When the (010) surface of Zn3SSeTe [Cm] (8.2 Å film) is calculated with DFT (LDA), the E_vac − E_VBM is 5.9 eV.
We ran hybrid DFT (HSE06) on Se2S [C2, no. 5] and found that its theoretical band gap is 1.7 eV.
We ran WC on a (10-10)-oriented Mg2Zn surface [P-62m, no. 189] (9.3 Å thick layer) and found that its theoretical band gap is 0.0 eV.
We ran DFT-PBEsol on Pb substituting for Pt in L10 PtPd [P4/mmm] (under -0.5% of biaxial strain in the (001) plane, 6.25% Pb) and found that its unit-cell parameter a is 2.738 Å, its lattice parameter c is 3.963 Å, its average distance from the dopant site to its 12 nearest neighbors is 2.797 Å and its ΔV/V (per-atom volumes) is 1.169 %.
We ran DFT-PBEsol on YNi2P2 [I4/mmm, no. 139] and found that its formation energy from the elements is -1.1 eV per atom.
We ran PET-OMat-S (machine-learned potential) on the neutral C_i defect in ReRuB4 [P-6m2, no. 187] (24-atom simulation cell, with respect to the elemental phases) and found that its formation energy E_f is 5.3 eV.
We ran DFT (r2SCAN) on the (100) face of titanium orthosilicate (TiSiO4) [Cmmm, no. 65] (15.7 Å thick layer) and found that its γ_surf is 0.9 J m-2.
When HfZrTiGeO8 [I-4, no. 82] is calculated with DFT (r2SCAN), the CBM effective mass is 2.48 m_0.
When Na2BiSbO6 [R3, no. 146] is calculated with mBJ, the CBM effective mass is 0.78 m_0.
We ran DFT-PBE on the (001) face of yttrium tantalate (YTaO4) [P21, no. 4] (10.8 Å thick layer) and found that its average nearest-neighbor distance is 2.029 Å, its slab thickness between the outermost nuclei is 9.703 Å and its minimum nearest-neighbour distance is 1.950 Å.
When Hf5ZrNi3Pt3Ge6 [Pmm2, no. 25] is calculated with DFT-PBEsol, the average distance from Hf to its 4 nearest neighbors is 2.591 Å.
We ran PBE+D3(BJ) on the Mn_Bi defect (site 3 of 3) in Bi3SbSe2Te4 [Cm, no. 8] (1 in every 9 substituted) and found that its unit-cell parameter a is 7.357 Å, its b is 4.240 Å, its lattice parameter c is 19.66 Å, its average distance from the dopant site to its 6 nearest neighbors is 2.836 Å and its ΔV/V (per-atom volumes) is -2.487 %.